Calculated properties

Q: What does HSE06 give for tetragonal Ti₅Pt₄Pd(110) (space group P4/mmm) (7.9 Å film)?
A: The theoretical bandgap is 0.00 eV.

Q: What does LDA give for monoclinic MoReS₄ (space group C2/m)?
A: The theoretical bandgap is 0.00 eV.

Q: What does r²SCAN+SOC give for the (11-20) surface of NaZrS2 (space group R-3m) (5.4 Å film)?
A: The theoretical bandgap is 0.00 eV.

Q: What does HSE06 give for the (110) surface of Hf3SiN (space group Cmcm) (9.6 Å film)?
A: The theoretical bandgap is 0.00 eV.

Task: estimate the HLE16 result for tetragonal GaAl₂P₂Sb(100) (space group I4̄m2) (10.0 Å film).
Answer: theoretical bandgap 1.22 eV

Q: What does PBEsol give for orthorhombic Ni₂AuGa (space group Pmma)?
A: The theoretical bandgap is 0.00 eV.

Task: estimate the HSE06 result for monoclinic BaCuSn(110) (space group C2/m) (8.3 Å film).
Answer: theoretical bandgap 0.00 eV

Task: estimate the HSE06 result for monoclinic Au₃In₂Bi₂(001) (space group C2/m) (17.2 Å film).
Answer: theoretical bandgap 0.00 eV

Q: What does r²SCAN+rVV10 give for the (11-20) surface of NiPtBi2 (space group P-3m1) (8.5 Å film)?
A: The theoretical bandgap is 0.00 eV.

Q: What does HSE06 give for a thin film exposing the (101) face of Zr₄GaSi (about 8 Å thick (on the ordered crystal's own axes), with Sn for the outermost Ga)?
A: The theoretical bandgap is 0.00 eV.

Q: What does HSE06 give for tetragonal CaNi₄Sn₆ (space group I4̄2m)?
A: The theoretical bandgap is 0.00 eV.

Task: estimate the DD-r²SCANH result for monoclinic Rb₂SrZn₂Se₃S (space group Cm).
Answer: theoretical bandgap 3.30 eV